{"compound": "double perovskite TaNdSr₂O₆", "method": "r²SCAN", "ΔEf [eV/atom]": -3.37}
{"compound": "intermetallic Pd₄Al", "space_group": "P2₁3", "method": "r2SCAN+rVV10", "ΔEf [eV/atom]": -0.51}